Calculated properties

| Compound | Space group | System | Functional | Result |
|---|---|---|---|---|
| Ba3BP3O12 | Ibca | gap: HSE06, wavelength: 589, thickness: 500 | r²SCAN with independent particles and HSE06's gap, at long wavelengths | n(0) (IPA) 1.63; long-wavelength birefringence in the independent-particle approximation 0.021 |
| Pb2ZrTiO6 | I4mm | - | r²SCANh | magnetization M 0.00 μB per atom |